DFT results

GAM gives a Hf-on-Ti substitution in Ti3Zn3N (Fd-3m) (1 out of 12) an electronic density of states near the Fermi level (within about 0.4 eV) of 0.723 states/eV per atom. WC predicts that L12 Fe3Pt (Pm-3m) has an electronic density of states near the Fermi level (within about 0.4 eV) of 1.287 states/eV per atom, a DOS spin polarization near E_F of -21.68 % and a maximum site-projected spin moment of 2.587 μ_B. Experimentally, it has an ordered moment of 2.7 μB (ordered fcc, for Fe).